Formula; Space group; Case; Theory; Length of each of the 2 shortest P–O contacts, counting neighbors of P and of its unrelaxed position [Å]; k_stretch(P–O) for the 2 nearest O neighbouring P or its starting site [eV/Å²]; Minimum phosphorus–tin separation within the combined coordination environment of P and its starting site [Å]; P–Sn stretching force constant for the nearest Sn among the neighbors of P and of its initial site [eV/Å²]; d(P–Sn) for the 2nd–3rd closest Sn neighboring P or its starting site [Å]; P–Sn bond-stretching force constant k (2nd–3rd closest Sn among the neighbours of P and of its original site) [eV/Å²]
rutile tin dioxide; P42/mnm; substitutional phosphorus impurity at the oxygen site (P_O), relaxed off-site P, interstitial–vacancy-like configuration, defect charge +3; HSE06; 1.63; 20.2; 2.39; 15.6; 3.10; 1.8